Computed values

| Crystal | Symmetry | System | Functional | Result | observed |
|---|---|---|---|---|---|
| cubic copper germanide (CuGe₂) | Fm3̄m | - | r2SCAN | density 6.84 g cm⁻³; E_compound − E_competing phases 203 meV per atom; cohesive energy Ec 3.67 eV atom⁻¹; total density of states (TDOS) at EF 0.35 per eV per atom | - |
| trigonal Al₇Si₁₆BC₁₆N₈ | P3m1 | - | HSE06 | density 3.26 g cm⁻³; E_compound − E_competing phases 55 meV per atom | - |
| monoclinic Ge₂V₂O₇ | C2/c | - | r²SCAN+U | density 4.26 g cm⁻³; E_compound − E_competing phases 58 meV per atom | - |
| CaRhGe3 | Pm-3n | - | r2SCAN | density 6.54 g cm⁻³; E_compound − E_competing phases 32 meV per atom; cohesive energy Ec 4.40 eV atom⁻¹; total density of states (TDOS) at EF 0.29 per eV per atom | - |
| trigonal PtIrNbTiB₅ | P3̄m1 | spin-unpolarized | r2SCAN | density 10.36 g cm⁻³; cohesive energy Ec 6.72 eV atom⁻¹; total density of states (TDOS) at EF 0.185 per eV per atom | - |
| trigonal intermetallic LiRhAl₂ | P3̄m1 | - | r2SCAN | density 4.52 g cm⁻³; cohesive energy Ec 4.19 eV atom⁻¹; total density of states (TDOS) at EF 0.435 per eV per atom | - |
| tetragonal Nb₂BaCO₃ | I4/mmm | - | r2SCAN | density 6.45 g cm⁻³; E_compound − E_competing phases 209 meV per atom; cohesive energy Ec 6.65 eV atom⁻¹; total density of states (TDOS) at EF 0.21 per eV per atom | - |
| Rh2Si3Te3 | R-3 | - | r²SCAN+rVV10 | density 6.54 g cm⁻³; E_compound − E_competing phases 42 meV per atom; cohesive energy Ec 4.62 eV atom⁻¹ | - |
| rhombohedral CuTi₁₂Li₇B₃₂Cl | R3m | - | r2SCAN | density 3.39 g cm⁻³; E_compound − E_competing phases 27 meV per atom; cohesive energy Ec 5.98 eV atom⁻¹; total density of states (TDOS) at EF 0.12 per eV per atom | - |
| L12 Pt₃Hf | - | - | r2SCAN | density 19.78 g cm⁻³; E_compound − E_competing phases -144 meV per atom; cohesive energy Ec 7.01 eV atom⁻¹; total density of states (TDOS) at EF 0.05 per eV per atom | - |
| LuSbBr3 | P-3 | - | vdW-DF3-opt2 | density 5.32 g cm⁻³; E_compound − E_competing phases 27 meV per atom | - |
| tetragonal OsAlLaBaSiO₃ | P4/nmm | - | r2SCAN | density 7.61 g cm⁻³; E_compound − E_competing phases 107 meV per atom; cohesive energy Ec 6.22 eV atom⁻¹; total density of states (TDOS) at EF 0.18 per eV per atom | - |
| monoclinic calcium yttrium thorium carbide (CaY₆ThC₁₀) | Pm | - | r2SCAN | density 5.19 g cm⁻³; E_compound − E_competing phases 34 meV per atom; cohesive energy Ec 6.46 eV atom⁻¹ | - |
| rhombohedral potassium hafnium nitride (KHf₄N₅) | R3̄m | - | PBEsol | density 10.77 g cm⁻³; E_compound − E_competing phases 15 meV per atom; total density of states (TDOS) at EF 0.18 per eV per atom | - |
| monoclinic scandium vanadium oxide (Sc₂VO₅) | P2₁/m | - | r²SCAN+U | density 3.69 g cm⁻³; E_compound − E_competing phases 47 meV per atom | - |
| orthorhombic palladium dioxide | Pnma | - | r2SCAN | density 6.98 g cm⁻³; E_compound − E_competing phases 11 meV per atom; cohesive energy Ec 3.70 eV atom⁻¹ | PdO2 (rutile, P42/mnm): density 7.44 g/cm³ (powder, pycnometric) |